Calculated properties

Ti at the coincidence interface of Cu(111) with two sheets of graphene, most stable site, one solute atom per 0.66 nm², matched at 12:13 surface cells, rotated by 16.1°, graphene strained by -1.5% and -1.5% | r²SCAN+rVV10 (remark: an idealized interface, with no sites tried inside the graphene) | solute-to-nearest-C distance for the Ti solute 2.54 Å | solute-to-nearest-Cu distance for the Ti solute 2.66 Å | net Bader charge of the Ti solute 1.33 e | Hirshfeld magnetic moment on the Ti solute atom 0.93 Bohr magnetons | Voronoi volume of the Ti solute 14.1 Å3